DFT results

With OFR2, we obtain for W₂Pt₆Cu₃Ag (I4mm, no. 107) (remark: doubtful: it includes the strain energy of another functional's geometry) an alloy formation enthalpy from the P4/mmm parent compounds WPt₃Cu₂ and WPt₃Ag₂ of 14.88 meV atom⁻¹.